r²SCAN+rVV10 run on free-standing ZrO₂ slab (parent phase: polar orthorhombic Pca21, orientation: (011), cation layers: 8), polarized along c, with F⁻ adsorbates on the positive surface and fluorine substituted for oxygen on the negative, each at a coverage of 1 per 38 Å² (remark: not checked against measurements; the k-mesh can miss a band edge) finished: ionisation energy EI on the P+ side = 8.17 eV, ionization energy (IE) at the face with negative polarization charge = 6.20 eV, Eea (positively polarised face) = 4.23 eV, depth of the conduction band minimum below the vacuum level of the negative polar face = 2.27 eV, computed Eg (counting any surface states) = 3.93 eV
one-shot HSE06 on r²SCAN+rVV10 orbitals and geometries run on free-standing HfO₂ slab (parent phase: polar orthorhombic Pca21, orientation: (001), cation layers: 8), polar axis ∥ c, adsorbate-free, P+ and P− faces refer to the as-cut slab (remark: not checked against measurements; the film left that phase as it relaxed, and what it became depends on the search; the k-mesh can miss a band edge) finished: ionisation energy EI on the P+ side = 8.19 eV, ionization energy (IE) at the face with negative polarization charge = 8.19 eV, Eea (positively polarised face) = 2.75 eV, depth of the conduction band minimum below the vacuum level of the negative polar face = 2.75 eV, computed Eg (counting any surface states) = 5.43 eV
one-shot HSE06 on r²SCAN+rVV10 orbitals and geometries run on free-standing Hf₀.₅Zr₀.₅O₂ slab (parent phase: polar orthorhombic Pca21, orientation: (100), cation layers: 5), polar c axis, layer-by-layer Hf/Zr ordering, no adsorbates (remark: not checked against measurements; the k-mesh can miss a band edge) finished: ionisation energy EI on the P+ side = 8.23 eV, ionization energy (IE) at the face with negative polarization charge = 8.36 eV, Eea (positively polarised face) = 3.03 eV, depth of the conduction band minimum below the vacuum level of the negative polar face = 3.16 eV, computed Eg (counting any surface states) = 5.20 eV